Computed values

compound; space group; theory; ωp (E ∥ a) [eV]; plasma frequency ωp along b [eV]; ħω_p,c [eV]; largest plasma energy ħω_p along any direction [eV]
Bi2Sb; Pmma; r2SCAN+rVV10; 3.03; 9.42; 2.89; 9.42
tetragonal BiScSe; P4/nmm; r2SCAN+rVV10; 6.07; 6.07; 1.44; 6.07
rhombohedral Bi3InSb6; R-3m; r2SCAN+rVV10; 7.55; 7.55; 7.49; 7.55
hexagonal InZn; P63/mmc; r2SCAN+rVV10; 8.61; 8.61; 7.88; 8.61